DFT results

PW91 predicts that Ba2MnMoO6 in Fm-3m has a magnetization M of 0.35 μ_B/atom.

PBEsol gives MnNi in Amm2 (+2% uniaxial strain along [010]) a magnetization M of 0.00 μ_B/atom.

PBE+U gives Al2CoNa4O6 in Pnnm, no. 58 a magnetization M of 0.23 μ_B/atom.

PBE gives TaFeCaPbO6 in F-43m, no. 216 (at 9 GPa) (remark: doubtful) a magnetization M of 0.10 μ_B/atom.

PBE gives Co8RhIr in P3m1, no. 156 (+1.5% (0001) biaxial strain, out-of-plane dimension fixed) a magnetization M of 1.44 μ_B/atom.

PBEsol predicts that Au4Cr in I4/m, no. 87 (spins antiparallel between neighbouring (101) planes) has a magnetization M of 0.00 μ_B/atom.

LDA (VWN) gives WVS4 in P-6m2, no. 187 a magnetization M of 0.00 μ_B/atom.

PBE predicts that Ni4TbSi in Cmmm, no. 65 ((001) in-plane biaxial strain of -1%) has a magnetization M of 1.02 μ_B/atom.

PBE predicts that MgCuGaAl3O8 in R3m has a magnetization M of 0.07 μ_B/atom.

MS2 gives Pt2VSe4Te2 in P-3m1, no. 164 a magnetization M of 0.18 μ_B/atom.

PBE predicts that NiFeGe in P63/mmc, no. 194 ((11-20) in-plane biaxial strain of +0.8%) has a magnetization M of 0.80 μ_B/atom.

LDA gives NiAs-type CrSb in P63/mmc (at 10 GPa) a magnetization M of 1.04 μ_B/atom.

r2SCAN predicts that MnCuCdO4 in Cmcm, no. 63 has a magnetization M of 0.29 μ_B/atom.

PBEsol predicts that full-Heusler AlRu2Cr (remark: not the ground state) has a magnetization M of 0.26 μ_B/atom.

PBE predicts that Ni4PdFe3Mn2 in P4mm, no. 99 (+1.5% [110] uniaxial strain, lateral dimensions fixed) has a magnetization M of 1.85 μ_B/atom.

SCAN gives NbVO4 in Cmmm, no. 65 a magnetization M of 0.32 μ_B/atom.